| Formula | Space group | System | Method | net spin magnetisation per cell [Bohr magnetons] | Largest atomic spin magnetic moment [Bohr magnetons] |
|---|---|---|---|---|---|
| CuInSiO4 | Imma | Al substituting for Si, 1 in 6 | PBEsol | 0.927 | 0.195 |